Simulation summary

formula & space group & case & theory & remark & solution energy of Pd relative to bulk Pd and bulk Zr [eV] \\
\hline
ZrN & Fm-3m & Pd on Zr's site & RPBE on r²SCAN geometries & not checked against measurements & 4.16 \\